First-principles data

- [11̄0]-tilt symmetric (1 1 10) grain boundary in WSi₂ (C11b structure): r2SCAN meta-GGA minimum Si–Si separation 2.42 Å, minimum Si-W internuclear distance 2.34 Å, minimum W–W separation 3.07 Å
- Σ9 (5 5 11)/(1 1 13)[1-10] asymmetric tilt grain boundary in diamond-cubic Si: r2SCAN meta-GGA (remark: a lower structure may exist) shortest Si–Si interatomic distance 2.31 Å
- (113) TB in C54 TiSi₂, with c the longest axis and a the shortest: r2SCAN meta-GGA minimum Si–Si separation 2.27 Å, minimum Si-Ti internuclear distance 2.44 Å, minimum Ti–Ti separation 3.12 Å